NiPdTe (010) surface [Pnma, No. 62], slab thickness = 7.5 Å; r2SCAN+rVV10; surface energy γ: 1.14 J/m²
Al6AuPd5 (001) surface [P2/m, No. 10], slab thickness = 13.0 Å; PBEsol; surface energy γ: 1.35 J/m²
GaAg2SrSi (100) surface [I4mm, No. 107], slab thickness = 4.4 Å; PET-OMat-S (machine-learned potential); surface energy γ: 0.73 J/m²
orthorhombic-I ZrO2 (010) surface [Pbca, No. 61], slab thickness = 10.0 Å; r2SCAN; surface energy γ: 1.86 J/m²; vs experiment: ZrO2 (amorphous): mean surface energy 0.5 J/m² (surface in air, drop solution calorimetry)
Rh2LaP2 (100) surface [I4/mmm, No. 139], slab thickness = 6.2 Å; PET-OMAD-S (machine-learned potential); surface energy γ: 1.34 J/m²
PbCsCl2Br (101) surface [P4/mbm, No. 127], slab thickness = 9.4 Å; optB86b-vdW (remark: doubtful: it includes the strain energy of another functional's geometry); surface energy γ: 0.28 J/m²
ZrNiSi [I4/mmm], (001) surface, 12.9 Å film; r2SCAN+rVV10 (remark: doubtful: it includes the strain energy of another functional's geometry); surface energy γ: 2.05 J/m²
Ge3SeTe2 (11-20) surface [P3m1, No. 156], slab thickness = 10.2 Å; LDA (remark: doubtful: it includes the strain energy of another functional's geometry); surface energy γ: 0.49 J/m²
LaAuS2 [Pmma], (001) surface, 5.8 Å film; HISS (remark: doubtful: it includes the strain energy of another functional's geometry); surface energy γ: 0.27 J/m²
Bi5Sb7 (010) surface [Cm, No. 8], slab thickness = 6.6 Å; BEEF-vdW (remark: doubtful: it includes the strain energy of another functional's geometry); surface energy γ: 0.45 J/m²
IrRhCoCu [P3m1], (11-20) surface, 5.3 Å film; PBEsol; surface energy γ: 2.79 J/m²
Fe3Ge [Pm-3m], (111) surface, 6.2 Å film; PBEsol; surface energy γ: 1.86 J/m²
NaNiO2 [Pmmn], (100) surface, 7.0 Å film; r2SCAN; surface energy γ: 1.91 J/m²
FePt2Ni [I-4m2], (100) surface, 5.6 Å film; PBEsol; surface energy γ: 2.42 J/m²
TiCoNi4Al4 [Cm], (010) surface, 4.1 Å film; EAM (force field); surface energy γ: 1.23 J/m²
Ga2InAs2Sb (100) surface [Imm2, No. 44], slab thickness = 8.4 Å; PBEsol; surface energy γ: 0.52 J/m²
TaTiCN (11-20) surface [R3m, No. 160], slab thickness = 9.2 Å; SevenNet-l3i5 (machine-learned potential); surface energy γ: 2.51 J/m²
PdAsS (001) surface [P213, No. 198], slab thickness = 5.9 Å; PBEsol; surface energy γ: 0.63 J/m²
HfGeO4 (100) surface [P-421m, No. 113], slab thickness = 9.2 Å; rSCAN (remark: doubtful: it includes the strain energy of another functional's geometry); surface energy γ: 1.32 J/m²
Cu2Co (111) surface [Fm-3m, No. 225], slab thickness = 6.3 Å; PBEsol; surface energy γ: 1.04 J/m²
InBi3Te4 [I4/mmm], (100) surface, 16.0 Å film; BEEF-vdW (remark: doubtful: it includes the strain energy of another functional's geometry); surface energy γ: 0.25 J/m²
Tl2HSBr (100) surface [P21/m, No. 11], slab thickness = 12.0 Å; r2SCAN+rVV10+SOC (remark: doubtful: it includes the strain energy of another functional's geometry); surface energy γ: 0.22 J/m²
CoTa8 (110) surface [I4/mmm, No. 139], slab thickness = 13.5 Å; r2SCAN+rVV10 (remark: doubtful: it includes the strain energy of another functional's geometry); surface energy γ: 2.99 J/m²
CuNbSe2 (11-20) surface [P63mc, No. 186], slab thickness = 7.0 Å; PET-OMat-S (machine-learned potential); surface energy γ: 0.73 J/m²
Cu3Au-type Ir3Ti (311) surface, slab thickness = 5.8 Å; r2SCAN; surface energy γ: 3.27 J/m²
CrMoTa4 (110) surface [P4/mmm, No. 123], slab thickness = 11.2 Å; PET-OMat-S (machine-learned potential); surface energy γ: 2.45 J/m²
Al3CuCo2 (110) surface [P4/mmm, No. 123], slab thickness = 10.0 Å; r2SCAN; surface energy γ: 1.83 J/m²
InIrHf (10-10) surface [P-62m, No. 189], slab thickness = 15.5 Å; HSE06 (remark: doubtful: it includes the strain energy of another functional's geometry); surface energy γ: 2.00 J/m²
KBrF6 (11-20) surface [R-3m, No. 166], slab thickness = 11.5 Å; r2SCAN+rVV10; surface energy γ: 0.18 J/m²
IrZrScMg (110) surface [F-43m, No. 216], slab thickness = 4.7 Å; PBEsol; surface energy γ: 1.29 J/m²
Cu2V (10-10) surface [P6/mmm, No. 191], slab thickness = 17.9 Å; WC (remark: doubtful: it includes the strain energy of another functional's geometry); surface energy γ: 2.63 J/m²
AlRu4Ta3 (110) surface [P4/mmm, No. 123], slab thickness = 10.8 Å; r2SCAN; surface energy γ: 2.45 J/m²